Computed values

compound; system; theory; remark; adsorption energy (B taken from gaseous BH3 minus 3/2 H2, negative if exothermic) [eV]
B adatom on Ru(101̄0); 1.4 B/nm², most stable site; BEEF-vdW on rescaled rev-vdW-DF2 geometries; the same calculation in rev-vdW-DF2 missed its lab check on pure metals; -1.10